formula  space group  method  magnetic moment [μ_B/atom]
Rh3NiNa3O8  R-3m  r2SCAN+U  0.0
Fe5Ir  Cmmm  DFT (r2SCAN)  2.4
Ag5AuF8  I-4  DFT (r2SCAN)  0.0
C14H28Cu2O20  P-1  r2SCAN+rVV10  0.0
FeCaOSe  Pnma  DFT (r2SCAN)  0.0
CeNi5Sn  P63/mmc  DFT (r2SCAN)  0.0
Sn2CoTi6  P-62m  DFT (r2SCAN)  0.0
Y2ScAg  P4/mmm  DFT (r2SCAN)  0.6